* orthorhombic SrGa$_2$S$_2$Se$_2$ [Cccm]: PET-MAD-S 1.6+D3(BJ) (machine-learned potential) (remark: without LO-TO splitting) top zone-centre optical mode 381 cm⁻¹
* antiperovskite Ba$_3$SnO [Pm$\bar{3}$m]: PBEsol (remark: without LO-TO splitting) top zone-centre optical mode 165 cm⁻¹